## Al in Fm-3m, randomly placed Ag atoms on Al sites, 5.8 per 100 lattice sites, atoms at rest, averaged over directions
LDA + Kubo-Greenwood on PBEsol geometries results
ρ_res: 5.1 μΩ-cm
concentration-normalised residual resistivity of the defects: 0.88 μΩ cm per % of sites

## Mo in Im-3m, randomly placed V atoms on Mo sites, 25.0 per 100 lattice sites, atoms at rest, averaged over directions
LDA + Kubo-Greenwood on PBEsol geometries results
ρ_res: 5.1 μΩ-cm
concentration-normalised residual resistivity of the defects: 0.20 μΩ cm per % of sites

## TiSi2 in No. 70, randomly placed Hf atoms on Ti sites, mean over directions with stationary atoms, defect-to-lattice-site ratio 24.8:100, or 74% of the titanium positions
LDA + Kubo-Greenwood on PBEsol geometries results
remark: over 15% unsure, as the sampled cells differ; the extrapolation to zero broadening is over 20% unsure; unreliable and perhaps mostly an artifact, as the method gives even the perfect crystal a sizable resistivity
ρ_res: 3.5 μΩ-cm
concentration-normalised residual resistivity of the defects: 0.14 μΩ cm per % of sites

## Co2Si in Pnma, antisite disorder, long-range order parameter 0.91, where 1 is ordered and 0 random, begun with parallel moments, atoms at rest, averaged over directions, two spin channels in parallel
r2SCAN + Kubo-Greenwood on PBEsol geometries results
remark: not checked against measurements; may be somewhat high, as the method gives the perfect crystal a resistivity too; spin mixing could raise it; unreliable and perhaps mostly an artifact, as the method gives even the perfect crystal a sizable resistivity; the host has few or slow carriers, so it may be off severalfold; any ferromagnetism of this host is weak, and may not be real; this functional tends to overestimate metals' moments
ρ_res: 104 μΩ-cm

## CuAl2 in I4/mcm, randomly placed Pt atoms on Cu sites, 11.9 per 100 lattice sites, or 36% of the Cu sites, atoms at rest, averaged over directions
PBEsol + Kubo-Greenwood results
ρ_res: 16.5 μΩ-cm
concentration-normalised residual resistivity of the defects: 1.4 μΩ cm per % of sites

## Ta in No. 229, randomly placed Br atoms on Ta sites, defect-to-lattice-site ratio 3.0:100, frozen ions, orientationally averaged
LDA + Kubo-Greenwood on PBEsol geometries results
ρ_res: 21.2 μΩ-cm
concentration-normalised residual resistivity of the defects: 7.1 μΩ cm per % of sites